Computed values

RPBE predicts that a (01-15)-oriented surface of Zr<sub>2</sub>SbAs (R3m) has a N adsorption energy (RPBE) of -0.72 eV.
RPBE predicts that a (111)-oriented surface of CrB-type molybdenum monoboride has a N adsorption energy (RPBE) of -0.78 eV.